DFT results

WCr₄Al (F-43m) by PET-OMat-S (machine-learned potential) => shear modulus (Hill average) 97.87 GPa, Young's modulus (Hill average) 258.3 GPa, elastic constant C11 365.4 GPa, elastic constant C12 175.2 GPa, elastic constant C44 99.73 GPa, Poisson's ratio (Hill average) 0.320
Fe₁₂Si₅ (R32) by PET-OMat-S (machine-learned potential) => shear modulus (Hill average) 58.30 GPa, Young's modulus (Hill average) 155.9 GPa, elastic constant C11 258.1 GPa, elastic constant C12 122.5 GPa, elastic constant C13 113.8 GPa, elastic constant C33 226.5 GPa